In3GaSe3S (P3m1), Sb substituting for S, under -3% of biaxial strain in the (0001) plane (on the ordered crystal's own axes), 1 in 4; optB86b-vdW (remark: doubtful: it includes the strain energy of another functional's geometry); substitution energy: 2.4 eV
antifluorite magnesium germanide (Fm-3m), Mg-site Cu (Cu_Mg), 1/32 substitution; r²SCAN (remark: doubtful); substitution energy: 1.3 eV
thallium chloride (Cmcm), Cl-site Br (Br_Cl), 1/12 substitution; r²SCAN; substitution energy: 0.2 eV
zinc-blende InSb (F-43m), Se substituting for Sb, 1 in 16; r²SCAN+rVV10 (remark: doubtful); substitution energy: -0.1 eV
Cd3SSe2 (R3), S-site P (P_S) (site 2 of 2), 1/4 substitution; GGA-PBEsol; substitution energy: 2.2 eV
Sn2Si3Ge5 (Cm), Ge-site Sb (Sb_Ge) (site 2 of 5), 1/15 substitution; LAK (remark: doubtful: it includes the strain energy of another functional's geometry); substitution energy: 0.6 eV
YSc2InN4 (I-4m2), In-site Ge (Ge_In), biaxial ε_∥ = -0.75% on (001), doping level 1/5; GGA-PBEsol; substitution energy: 0.9 eV
TiNi3As4 (P-3m1), Ta substituting for Ti, 1 in 4; GGA-PBEsol; substitution energy: 0.9 eV
B2 ruthenium aluminide (Pm-3m), Al-site vanadium, 1/16 substitution; r²SCAN+rVV10 (remark: doubtful: it includes the strain energy of another functional's geometry); substitution energy: -0.2 eV
TiCoNiSi6 (P3m1), Si-site Cu (Cu_Si) (next to 3 Co, 6 Si and 1 Ti), 1/24 substitution; PET-MAD-S 1.6 (machine-learned potential); substitution energy: 0.8 eV
ZrTi2N3 (I4/mmm), Ti-site Sn (Sn_Ti), 1/10 substitution; GGA-PBE; substitution energy: 6.1 eV
In2AlP2As (P3m1), P-site Si (Si_P) (next to 3 Al and 1 In), 1/8 substitution; RPBE+D3 (remark: doubtful: it includes the strain energy of another functional's geometry); substitution energy: 1.8 eV
HfSiC2 (P63mc), Si-site Sb (Sb_Si), +0.8% biaxial strain in the (0001) plane (indexed on the ordered cell), 1 in 8; PET-OMAD-S (machine-learned potential); substitution energy: 1.5 eV
Cd5S2SeTe2 (Cm), S-site I (I_S) (site 2 of 2), 1/6 substitution; DFT-LDA (remark: doubtful: it includes the strain energy of another functional's geometry); substitution energy: 0.7 eV
Cd4Mg2S3Se3 (P-3m1), S-site Br (Br_S) (next to 6 Mg), 1/9 substitution; revTPSS (remark: doubtful: it includes the strain energy of another functional's geometry); substitution energy: 0.1 eV
Ag2CdTiO4 (P-3m1), Ti-site Ga (Ga_Ti), 1/4 substitution; GGA-PBEsol; substitution energy: 2.8 eV
yttrium hexaboride (Pm-3m), Y-site Hf (Hf_Y), 1/8 substitution; GGA-PBE; substitution energy: 2.6 eV
selenium (P3121), substitutional Cl (Cl_Se), biaxial ε_∥ = -2.25% on (0001), doping level 1/27; GGA-PBEsol; substitution energy: 0.4 eV
Al3As2Sb (P3m1), As-site Te (Te_As) (site 1 of 2), 1/8 substitution; GGA-PBE (remark: doubtful); substitution energy: 0.9 eV
Ga2AlN2P (Cm), Ga-site Si (Si_Ga) (site 2 of 4), 1/8 substitution; PET-OMat-S (machine-learned potential); substitution energy: 0.1 eV
WMo2C3 (P-6m2), Mo-site Nb (Nb_Mo), 1/8 substitution; r²SCAN; substitution energy: -0.2 eV
GaAlP2 (R3m), Te substituting for P (next to 3 Al and 1 Ga), under +4.5% of biaxial strain in the (0001) plane ({111} on the underlying cubic axes), 1 in 14; GGA-PBEsol; substitution energy: 0.9 eV
La3Si2 (P4/mbm), Si-site Ge (Ge_Si), 1/12 substitution; r²SCAN; substitution energy: -0.4 eV
ZrPtSi (Pnma), Pt-site Cu (Cu_Pt), 1/8 substitution; PET-OMat-S+D3(BJ) (machine-learned potential); substitution energy: 1.7 eV